{"formula": "orthorhombic LaInO3", "sg": "Pnma", "case": "nonmagnetic calculation", "xc": "r2SCAN", "density [g/cm^3]": 7.12, "cohesive energy [eV/atom]": 5.77}
{"formula": "Sm2MnRhO6", "sg": "P21/c", "xc": "r2SCAN", "density [g/cm^3]": 7.87, "E_compound − E_competing phases [meV per atom]": 18}
{"formula": "Tm2Au2In", "sg": "P4/mbm", "xc": "r2SCAN", "density [g/cm^3]": 12.59, "E_compound − E_competing phases [meV per atom]": -18, "Fermi-level density of states [per eV per atom]": 0.50}
{"formula": "BiPt2Te3", "sg": "P-3m1", "xc": "r2SCAN+rVV10", "density [g/cm^3]": 10.71, "E_compound − E_competing phases [meV per atom]": 4, "cohesive energy [eV/atom]": 4.11, "Fermi-level density of states [per eV per atom]": 0.40}
{"formula": "CaYAlO4", "sg": "I4mm", "xc": "r2SCAN", "density [g/cm^3]": 4.67, "E_compound − E_competing phases [meV per atom]": 16, "cohesive energy [eV/atom]": 6.52}
{"formula": "Fe3Co4Ge", "sg": "P4/mmm", "xc": "r2SCAN", "density [g/cm^3]": 8.56, "E_compound − E_competing phases [meV per atom]": 6, "cohesive energy [eV/atom]": 4.80, "Fermi-level density of states [per eV per atom]": 0.24}
{"formula": "CrTiO4(SO4)", "sg": "P1", "xc": "r2SCAN+U", "density [g/cm^3]": 2.66, "E_compound − E_competing phases [meV per atom]": 37}
{"formula": "Ca2NiTeO6", "sg": "P21/c", "xc": "r2SCAN+U", "density [g/cm^3]": 5.18, "E_compound − E_competing phases [meV per atom]": -15}
{"formula": "CdSbP", "sg": "C2", "xc": "r2SCAN+rVV10", "density [g/cm^3]": 5.59, "E_compound − E_competing phases [meV per atom]": 64, "cohesive energy [eV/atom]": 2.61}
{"formula": "ThRu3B2", "sg": "P6/mmm", "xc": "r2SCAN", "density [g/cm^3]": 11.42, "E_compound − E_competing phases [meV per atom]": 18, "cohesive energy [eV/atom]": 6.75, "Fermi-level density of states [per eV per atom]": 0.64}
{"formula": "BaTeO4", "sg": "P21/c", "case": "no spin", "xc": "r2SCAN", "density [g/cm^3]": 5.38, "cohesive energy [eV/atom]": 4.56}
{"formula": "MgBeSe2", "sg": "I-42d", "xc": "r2SCAN+rVV10", "density [g/cm^3]": 3.75, "E_compound − E_competing phases [meV per atom]": 50, "cohesive energy [eV/atom]": 3.93}
{"formula": "Sc5CS4", "sg": "I4/m", "xc": "r2SCAN", "density [g/cm^3]": 3.60, "E_compound − E_competing phases [meV per atom]": 23, "cohesive energy [eV/atom]": 5.86, "Fermi-level density of states [per eV per atom]": 0.44}
{"formula": "eta-Zr4Pd2O", "xc": "PBEsol", "density [g/cm^3]": 8.31, "E_compound − E_competing phases [meV per atom]": 4, "Fermi-level density of states [per eV per atom]": 1.10}
{"formula": "YSbS3", "sg": "P21/m", "xc": "r2SCAN+D4", "density [g/cm^3]": 4.10, "E_compound − E_competing phases [meV per atom]": 50}
{"formula": "Cs2CuNbTe4", "sg": "Fddd", "case": "no spin", "xc": "r2SCAN+rVV10", "density [g/cm^3]": 4.99, "cohesive energy [eV/atom]": 3.63}
{"formula": "Ti3SnO", "sg": "Pm-3m", "xc": "r2SCAN+rVV10", "density [g/cm^3]": 6.26, "E_compound − E_competing phases [meV per atom]": 92, "cohesive energy [eV/atom]": 5.51, "Fermi-level density of states [per eV per atom]": 0.74}
{"formula": "double perovskite Ca2FeIrO6", "xc": "r2SCAN", "density [g/cm^3]": 6.23, "E_compound − E_competing phases [meV per atom]": 6, "cohesive energy [eV/atom]": 5.39}
{"formula": "GdCuAl3", "sg": "I4mm", "xc": "r2SCAN", "density [g/cm^3]": 5.50, "E_compound − E_competing phases [meV per atom]": -9, "cohesive energy [eV/atom]": 4.22, "Fermi-level density of states [per eV per atom]": 0.25}
{"formula": "MgNi2F6", "sg": "P42/mnm", "xc": "r2SCAN+U", "density [g/cm^3]": 4.27, "E_compound − E_competing phases [meV per atom]": 2}
{"formula": "half-Heusler ScNiBi", "sg": "F-43m", "xc": "r2SCAN+rVV10", "density [g/cm^3]": 8.77, "E_compound − E_competing phases [meV per atom]": -136, "cohesive energy [eV/atom]": 4.58}
{"formula": "SrV2O6", "sg": "Pnma", "xc": "r2SCAN", "density [g/cm^3]": 4.22, "E_compound − E_competing phases [meV per atom]": -3, "cohesive energy [eV/atom]": 5.95}
{"formula": "Na2Mn3O7", "sg": "P-1", "xc": "r2SCAN", "density [g/cm^3]": 3.98, "E_compound − E_competing phases [meV per atom]": -63, "cohesive energy [eV/atom]": 4.71}
{"formula": "Pd4Cu", "sg": "I4/m", "xc": "r2SCAN", "density [g/cm^3]": 11.34, "E_compound − E_competing phases [meV per atom]": 8, "cohesive energy [eV/atom]": 4.10, "Fermi-level density of states [per eV per atom]": 0.97}